[rMS-RPBEl] Ti4MnBi2 in I4/mcm: density of states within about 0.4 eV of the Fermi energy = 0.761 states/eV per atom, spin polarization P close to the Fermi level = 13.64 %, largest local spin magnetic moment μ_spin = 1.259 μ_B
[GGA-PBEsol] Ca3Cu7MgZn in R-3m: density of states within about 0.4 eV of the Fermi energy = 0.488 states/eV per atom
[rev-vdW-DF2] ZrCl4 in P2/c: E_f = -1.98 eV/atom [observed: formation enthalpy = -980.5 kJ/mol (single crystal, 298 K)]
[rVV10] Sn4GeSe10 in C2/m: lowest optical-branch frequency at the BZ center (negative for an imaginary mode) = 23.24 cm^-1